At the MACE-MPA-0 (machine-learned potential) level, FeAgO4 (I-4) shows a mean atomic volume of 16.0 Å^3/atom.
According to GGA-PBEsol, cubic Au$_2$ScZn (Fm$\bar{3}$m) has a mean atomic volume of 17.0 Å^3/atom.
According to WC, orthorhombic BaCuInS$_3$ (Cmcm) has a mean atomic volume of 21.5 Å^3/atom.
According to HSE12s, Ti4O5 (I4/m) (-2% biaxial strain in the (001) plane) has a mean atomic volume of 9.5 Å^3/atom.
At the HSE06 level, orthorhombic Hf$_2$N$_4$VZr (Pmmm) (under 12 GPa) shows a mean atomic volume of 10.8 Å^3/atom.
According to GGA-PBEsol, orthorhombic Co$_3$InMn$_2$ (Cmmm) has a mean atomic volume of 12.2 Å^3/atom.
According to HSE06, trigonal As$_3$B$_2$Ga$_2$Sb (P3m1) (under biaxial strain of -2% in the (10$\bar{1}$0) plane) has a mean atomic volume of 18.7 Å^3/atom.
At the PET-MAD-S 1.6 (machine-learned potential) level, tetragonal AuBa$_6$Cd (I4/mmm) shows a mean atomic volume of 48.3 Å^3/atom.